Calculated properties

Formula & Symmetry & Case & Method & Remark & Result \\
\hline
RhB & P63/mmc & (10-12) surface & DFT-r2SCAN & on (10−12), nearest to B and Rh & barrier to splitting adsorbed H2O in r2SCAN 0.54 eV; energy of H2O's fragments side by side in r2SCAN -1.08 eV; transition-state energy for splitting H2O in r2SCAN -0.025 eV \\
Mg$_2$RhIn$_5$ intermetallic & #123 & (110) slab & DFT-r2SCAN & on (110), O next to Mg, H to Rh & barrier to splitting adsorbed H2O in r2SCAN 0.81 eV; transition-state energy for splitting H2O in r2SCAN -0.353 eV \\
TiFe & Pm-3m & (110) surface & DFT-r2SCAN & on (110), O next to Fe and Ti, H to Fe & barrier to splitting adsorbed H2O in r2SCAN 0.11 eV; transition-state energy for splitting H2O in r2SCAN -0.686 eV \\
CeAuZn & Pnma & (210) surface & DFT-r2SCAN & on (210), O next to Ce, H to Au and Ce & barrier to splitting adsorbed H2O in r2SCAN 0.42 eV; energy of H2O's fragments side by side in r2SCAN -1.88 eV; transition-state energy for splitting H2O in r2SCAN -0.419 eV \\
ZrPd$_5$Si (zirconium palladium silicide) & #123 & (001) slab & DFT-r2SCAN & on (001), O next to Si, H to Pd & barrier to splitting adsorbed H2O in r2SCAN 0.50 eV; barrier to splitting gaseous H2O in r2SCAN 0.23 eV; energy of H2O's fragments side by side in r2SCAN -1.58 eV; transition-state energy for splitting H2O in r2SCAN 0.234 eV \\
Ba8Bi4O3 & I4/mmm & (001) surface & DFT-r2SCAN & on the Ba side of (001), O next to Ba, H to Ba and Bi & barrier to splitting adsorbed H2O in r2SCAN 0.89 eV; barrier to splitting gaseous H2O in r2SCAN 0.27 eV; transition-state energy for splitting H2O in r2SCAN 0.271 eV \\
Sc$_4$AsTe$_3$ & #65 & (201) slab & DFT-r2SCAN & on (201), O next to Sc, H to As and Sc & barrier to splitting adsorbed H2O in r2SCAN 0.83 eV; transition-state energy for splitting H2O in r2SCAN -0.013 eV \\
MgHf intermetallic & #129 & (001) slab & DFT-r2SCAN & on (001), nearest to Mg & barrier to splitting adsorbed H2O in r2SCAN 0.33 eV; transition-state energy for splitting H2O in r2SCAN -0.257 eV \\
chalcopyrite-ordered In$_{0.5}$Ga$_{0.5}$As & - & (102) slab & DFT-r2SCAN & on (102), O next to Ga, H to As & barrier to splitting adsorbed H2O in r2SCAN 0.94 eV; barrier to splitting gaseous H2O in r2SCAN 0.13 eV; energy of H2O's fragments side by side in r2SCAN -0.38 eV; transition-state energy for splitting H2O in r2SCAN 0.127 eV \\
TiTaC2 & R-3m & (10-14) surface & DFT-r2SCAN & on (10−14), O next to Ta, H to C and Ta & barrier to splitting adsorbed H2O in r2SCAN 0.50 eV; transition-state energy for splitting H2O in r2SCAN -0.095 eV \\
HfCuGe$_2$ (hafnium copper germanide) & #129 & (112) slab & DFT-r2SCAN & on (112), O next to Hf, H to Cu and Hf & barrier to splitting adsorbed H2O in r2SCAN 0.45 eV; energy of H2O's fragments side by side in r2SCAN -2.18 eV; transition-state energy for splitting H2O in r2SCAN -0.647 eV \\
ordered Hf$_{0.5}$Zr$_{0.5}$Zn & #225 & (110) slab & DFT-r2SCAN & on (110), next to Hf & barrier to splitting adsorbed H2O in r2SCAN 0.32 eV; transition-state energy for splitting H2O in r2SCAN -0.753 eV \\
Ta$_2$Mo$_3$ intermetallic & #139 & (110) slab & DFT-r2SCAN & on (110), O next to Mo and Ta, H to Mo & barrier to splitting adsorbed H2O in r2SCAN 0.32 eV; transition-state energy for splitting H2O in r2SCAN -0.357 eV \\
HfCoGa & P-62m & (11-21) surface & DFT-r2SCAN & on the CoGa side of (11−21), O next to Hf, H to Co and Hf & barrier to splitting adsorbed H2O in r2SCAN 0.47 eV; energy of H2O's fragments side by side in r2SCAN -2.44 eV; transition-state energy for splitting H2O in r2SCAN -0.656 eV \\
Mn$_2$B$_3$ (manganese boride) & #63 & (131) slab & DFT-r2SCAN & on (131), O next to Mn, H to B and Mn & barrier to splitting adsorbed H2O in r2SCAN 0.83 eV; barrier to splitting gaseous H2O in r2SCAN 0.13 eV; energy of H2O's fragments side by side in r2SCAN -0.44 eV; transition-state energy for splitting H2O in r2SCAN 0.133 eV \\
Hf5Si3N & P63/mcm & (11-22) surface & DFT-r2SCAN & on (11−22), O next to Hf, H to Hf and N & barrier to splitting adsorbed H2O in r2SCAN 0.18 eV; transition-state energy for splitting H2O in r2SCAN -0.873 eV \\